Calculations on Gd_Si in beta-Si3N4 (P63/m) with r²SCAN yield a Bader charge on Gd for defect charge state q = -3 of 1.94 e.